amorphous SiO₂ with 4.1×10¹⁴ OH/cm², reaction C2H5O* + H* → EtOH at a full inhibitor layer of ethanol (bound by EtOH + OH* → C2H5O* + H2O; 3.4 per nm²), slab cell with a surface area of 1.45 nm² | transition-state theory on ωB97M-V//r2SCAN+rVV10 (remark: r2SCAN+rVV10 missed its lab check on layers' densities and losses; a lower path may exist; one patch of a glass that a learned potential made; the adsorbed product is no minimum; the loss may only thin the layer; the products lie above the transition state; the slab has a lower form) | log10(net TOF / s⁻¹) at 150 °C, without competing reactions -8.3 | log10(net TOF / s⁻¹) at 250 °C, without competing reactions -3.6 | log10(net TOF / s⁻¹) at 350 °C, without competing reactions -0.7 | log10(net TOF / s⁻¹) at 450 °C, without competing reactions 1.2